{"formula": "Np2Te5", "sg": "P42/nmc", "xc": "r2SCAN", "electronic DOS in a window of about ±0.4 eV centered on the Fermi energy [states/eV per atom]": 0.699, "spin polarisation in the vicinity of the Fermi level [%]": 69.98}
{"formula": "MgIr2Se6", "sg": "Cmmm", "xc": "LDA", "electronic DOS in a window of about ±0.4 eV centered on the Fermi energy [states/eV per atom]": 0.816}
{"formula": "TiCoSi", "sg": "Pnma", "case": "at 8 GPa", "xc": "r2SCAN", "electronic DOS in a window of about ±0.4 eV centered on the Fermi energy [states/eV per atom]": 0.694}
{"formula": "MgCdCu3Ga", "sg": "P63mc", "xc": "r2SCAN", "electronic DOS in a window of about ±0.4 eV centered on the Fermi energy [states/eV per atom]": 0.192}
{"formula": "Fe2NiB", "sg": "I-4", "case": "uniaxial strain ε = +0.5% along [001]", "xc": "PBEsol", "electronic DOS in a window of about ±0.4 eV centered on the Fermi energy [states/eV per atom]": 0.933, "spin polarisation in the vicinity of the Fermi level [%]": -17.43, "largest single-site spin moment (m_max) [μ_B]": 1.869, "strain energy per atom [meV/atom]": 0.280, "tension-positive uniaxial stress [GPa]": 1.759}
{"formula": "Ba3MnSb2O6", "sg": "P-3m1", "case": "at 9 GPa", "xc": "r²SCAN+rVV10", "electronic DOS in a window of about ±0.4 eV centered on the Fermi energy [states/eV per atom]": 0.154, "spin polarisation in the vicinity of the Fermi level [%]": 31.50, "largest single-site spin moment (m_max) [μ_B]": 4.247}
{"formula": "Mg2Pd5Ag3Au2", "sg": "Cm", "case": "7.5 GPa", "xc": "r2SCAN", "electronic DOS in a window of about ±0.4 eV centered on the Fermi energy [states/eV per atom]": 0.323}
{"formula": "SrLaCu2In12", "sg": "I4/mmm", "xc": "AM05", "electronic DOS in a window of about ±0.4 eV centered on the Fermi energy [states/eV per atom]": 0.348}